Calculated properties

* gas-phase dissociative electron attachment e⁻ + 1,4-C6H4(NH2)2 → C6H7N2 (SMILES [NH]c1ccc(N)cc1) + H⁻, parent molecule: 1,4-diaminobenzene: ωB97M-V//ωB97X-D3(BJ) (remark: not checked against measurements) 0 K thermochemical threshold energy 2.89 eV
* gas-phase dissociative electron attachment e⁻ + ZrF4(OMe2) → ZrF3(OMe2) + F⁻: ωB97M-V//ωB97X-D3(BJ) (remark: not checked against measurements) 0 K thermochemical threshold energy 3.44 eV
* the gas-phase dissociative ionization e⁻ + Fe(CO)4 → Fe(CO)3 + CO⁺ + 2 e⁻: B2GP-PLYP-D3(BJ)//ωB97X-D3(BJ) (remark: not checked against measurements; a ground state's spin is unsure; spin-contaminated) 0 K thermochemical threshold energy 15.68 eV
* gas-phase dissociative ionization e⁻ + Mo(iPr)Cl5 → MoCl5 + iPr⁺ + 2 e⁻: r²SCAN-D4//ωB97X-D3(BJ) (remark: not checked against measurements) 0 K thermochemical threshold energy 7.87 eV
* gas-phase electron-impact dissociative ionization e + AlH2F → AlH2⁺ + F + 2e: CCSD(T)//ωB97X-D3(BJ) (remark: not checked against measurements) 0 K thermochemical threshold energy 13.94 eV
* gas-phase DEA reaction TaF2Cl3 + e⁻ → TaF2Cl2 + Cl⁻: PBE0-D3(BJ)//ωB97X-D3(BJ) (remark: not checked against measurements) 0 K thermochemical threshold energy 0.47 eV
* gas-phase dissociative ionization e⁻ + PH2(OEt) → PH(OEt) + H⁺ + 2 e⁻: CCSD(T)//ωB97X-D3(BJ) (remark: not checked against measurements) 0 K thermochemical threshold energy 16.91 eV
* the gas-phase dissociative electron attachment e⁻ + Zr(NH2)2(NMe2)2 → Zr(NH2)(NMe2)2⁻ + NH2: B2GP-PLYP-D3(BJ)//ωB97X-D3(BJ) (remark: not checked against measurements) 0 K thermochemical threshold energy 4.08 eV
* gas-phase dissociative electron attachment e⁻ + MeNHNH2 → N2H3 + CH3⁻, parent molecule: methylhydrazine: PBE0-D3(BJ)//ωB97X-D3(BJ) (remark: not checked against measurements) 0 K thermochemical threshold energy 2.72 eV
* dissociative electron capture by gaseous TaCl5(PH3) to form the TaCl5⁻ anion and neutral PH3: r²SCAN-D4//ωB97X-D3(BJ) (remark: not checked against measurements) 0 K thermochemical threshold energy -1.76 eV
* gas-phase reaction e + AuCl → Cl⁺ + Au + 2e: r²SCAN-D4//ωB97X-D3(BJ) (remark: not checked against measurements) 0 K thermochemical threshold energy 16.08 eV
* the gas-phase ion-pair formation e⁻ + Mo(CO)5(PF3) → Mo(CO)5⁺ + PF3⁻ + e⁻: PBE0-D3(BJ)//ωB97X-D3(BJ) (remark: not checked against measurements) 0 K thermochemical threshold energy 10.16 eV